Computed values

Mg2YPt9 (space group No. 123) | TM | electronic density of states near the Fermi level (within about 0.4 eV) 0.761 states/eV per atom